First-principles data

With HISS, we obtain for the (010) surface of Pb4O2SBr2 (space group C2/m) (8.1 Å film) a theoretical min. direct gap of 3.161 eV.

With vdW-DF3-opt1, we obtain for Zn2GaNO2 (space group Cmc21) a theoretical min. direct gap of 1.063 eV.

Calculations on the (010) Ba2SiO4 surface (space group P21/m) (5.7 Å thick film) with HSE12s yield a theoretical min. direct gap of 4.597 eV.

With SG4, we obtain for the (11-20) InGa4As3Sb2 surface (space group R3m) (4.2 Å thick film) a theoretical min. direct gap of 1.511 eV.

Calculations on the (110) ordered MgSe0.5Te0.5 surface (space group P4/mmm) (14.3 Å thick film) with HSE yield a theoretical min. direct gap of 1.772 eV.

Calculations on Rb2NaIrBr6 (space group P-3m1) with r2SCAN+SOC yield a theoretical min. direct gap of 1.871 eV.

Calculations on AgTeI (space group C2/m) with HISS+SOC yield a theoretical min. direct gap of 1.143 eV.

Calculations on the (100) Na3H2I surface (space group Immm) (8.6 Å thick film) with rSCAN yield a theoretical min. direct gap of 4.029 eV.